Computed values

HSE06 on r²SCAN geometries predicts that an O atom (bonded to 3 In; 3.82 Å from the defect) at interstitial H (charge +1; as a hydroxyl; nearest metals Zn at 2.4 Å, In at 2.6 Å, In at 2.7 Å, In at 2.8 Å and In at 3.4 Å) in a-In–Ga–Zn–O with cation ratio In:Ga:Zn = 3:1:1 (remark: such values missed their lab check; a learned potential made the glass) has a ¹⁷O quadrupolar coupling constant C_Q of 5.99 MHz.
r²SCAN-D4//ωB97X-D3(BJ) predicts that the gas-phase protolysis WH2Cp2 + HN(CH3)2 → WH(N(CH3)2)Cp2 + H2 (remark: the same calculation in ωB97M-V missed its lab check on activation energies) has an enthalpic barrier at 298 K from infinitely separated reactants along the singlet reaction path of 250.7 kJ/mol.
HSE06 gives the Mn_Hf defect in hafnium zirconate (HfZrO4) (Pc) (polar orthorhombic phase, Hf and Zr in alternate (001) planes, charge 0, spin 3/2, about C1 symmetry, nucleus: O with 1 Mn at 1.85 Å and 2 Zr at 2.06 to 2.23 Å, 1.85 Å from the atom with the most spin) a smallest-magnitude principal value of the ¹⁷O hyperfine tensor of -4.50 MHz, an intermediate-magnitude principal value of the ¹⁷O hyperfine tensor of -6.96 MHz, a principal component of A(¹⁷O) with the largest absolute value of 9.73 MHz and a core-polarization contribution to the ¹⁷O isotropic hyperfine coupling constant of -1.07 MHz.
HSE06 ΔSCF predicts that an O atom (bonded to 1 H at 0.96 Å and 1 Si at 1.61 Å with an angle of 115°; 3.1 Å from the defect's centre; 4.5 Å into the amorphous SiO2 from the interface) at a Si dangling bond (backed by two O and one Si) with added F (charge 0; 1.6 Å into the amorphous SiO2 from the interface) in a stack of Si(111)–SiO2 interface (remark: atoms' shifts narrowly missed their lab check; one small model of the interface) has an O 1s core-level shift relative to the same atom in the defect-free structure of -0.45 eV.